| compound | space group | functional | calculated least direct gap [eV] |
|---|---|---|---|
| BeZn3S4 | R3m, No. 160 | HSE06 hybrid DFT | 3.83 |